DFT results

HSE06 run on (100) Ge4SiS6 surface [Cc], GeS termination above S, from the bulk band edges finished: CBM depth below vacuum = 3.69 eV
r²SCAN run on Au2P3 [C2/m], (010) surface, ending in half a plane of P over Au finished: E_surf = 0.89 J m-2